{"compound": "tetragonal (P42/nmc) phase of Hf₀.₅Zr₀.₅O₂ doped with Sr on 3.12% of cation sites, with 1.56% of the O sites vacant for charge compensation", "system": "in-plane lattice fixed to the polar phase's (001) plane at -3% biaxial strain, most stable orientation of this phase, one Zr₁₆Hf₁₅SrO₆₃ special quasirandom structure", "method": "r²SCAN", "remark": "not checked against measurements; the tetragonal cell has distorted in this method", "longest pseudocubic lattice constant [angstrom]": 5.287}
{"compound": "the reaction CH2CHCHC* → CHCHCHC* + H* on Co(0001)", "method": "RPBE//rev-vdW-DF2", "activation energy from the adsorbed reactant [eV]": 0.59}
{"compound": "protonolysis reaction B(CH₃)₃(g) + CH₃OH(g) → B(CH₃)₂(OCH₃)(g) + CH₄(g)", "method": "transition-state theory with Eckart tunneling on PW6B95-D3(BJ)//ωB97X-D3(BJ)", "remark": "the same calculation in ωB97M-V missed its lab check on rates", "base-10 logarithm of the limiting high-pressure rate constant k∞ in cm³ molecule⁻¹ s⁻¹ at 100 °C": -25.9, "base-10 logarithm of the limiting high-pressure rate constant k∞ in cm³ molecule⁻¹ s⁻¹ at 200 °C": -23.6, "base-10 logarithm of the limiting high-pressure rate constant k∞ in cm³ molecule⁻¹ s⁻¹ at 300 °C": -22.0, "base-10 logarithm of the limiting high-pressure rate constant k∞ in cm³ molecule⁻¹ s⁻¹ at 400 °C": -20.8}
{"compound": "bare Rh(111)", "system": "I atom (in I3Ti; bonded to Ti, and to 3 Rh of the surface; one of 2 alike) of reacted TiI4 (split into I3Ti (on Rh) and I (on Rh)), coverage 1.01 per nm²", "method": "RPBE ΔSCF on r²SCAN+rVV10 geometries", "remark": "not checked against measurements; other products may be lower", "core-level I 3d5/2 binding-energy shift (relative to I bonded to Ti in gaseous titanium tetraiodide, after adding the adsorbate-free surface's work function) [eV]": -1.24}
{"compound": "atomic H adsorbed on Al/Rh-terminated RhAl(110) precovered with 13.8 H per nm²", "system": "simulation cell of 1.01 nm² in the surface plane", "method": "RPBE//rev-vdW-DF2", "remark": "the same calculation in rev-vdW-DF2 missed its lab check on clean surfaces", "formation energy relative to H₂(g) [eV]": 0.07, "coverage-induced change in adsorption energy from the clean surface (positive if weaker) [eV]": 0.44}
{"compound": "CHCCHCC* → CHCC* + CHC* on Al-terminated NiAl(100)", "method": "RPBE//rev-vdW-DF2", "remark": "the barrier may be too low, as DFT didn't follow the whole path", "activation energy from the adsorbed reactant [eV]": 1.58}
{"compound": "second transition state in the aqueous oxidation of the Si-Ge bond of Si(OH)F₂-GeH₃ (a cluster model of SiGe) by HO₂⁻", "system": "3 further explicit waters, etchant at 1 mol/L, multistep oxidation; at this point: Ge-O forms, Si-Ge breaks, O-O breaks and H transfer", "method": "B3LYP-D4/C-PCM", "Si–Ge(leaving group) distance [angstrom]": 2.532, "magnitude of the imaginary frequency ν‡ [1/cm]": 413}
{"compound": "hydroxylated α-cristobalite SiO₂(101) (single silanols, 4.9 OH/nm²)", "system": "O atom (in C7H17HfN2O2; bonded to C and Hf; one of 2 alike) of the adsorbed product of the step O-Hf(NEtMe)3* + HCOOH → O-Hf(NEtMe)2(O2CH)* + HNEtMe (earlier: Hf(NEtMe)4 binds at O-H and loses NEtMe as HNEtMe), adsorbed at an areal density of 0.61/nm²", "method": "PBEsol ΔSCF on r²SCAN+rVV10 geometries", "remark": "not checked against measurements; the product may have lower forms; less sure, as electrons probably drifted into a level that the hole pulls down", "ΔBE(O 1s) vs. O bonded to C in HCOOH(g) [eV]": -0.49}